{"formula": "elemental silicon", "case": "Cr-B pair (Cr_{i}–B_{Si}), charge +1, spin 2, about Cs symmetry, nucleus: Si with 4 Si at 2.36 to 2.42 Å and 1 Cr at 2.82 Å, 2.82 Å from the atom with the most spin, mean of 2 alike", "xc": "HSE06", "remark": "the isotropic part lacks core polarization", "A_iso(²⁹Si) [MHz]": -3.25, "²⁹Si dipolar hyperfine coupling T (A∥ = a_iso + 2T) [MHz]": -1.57}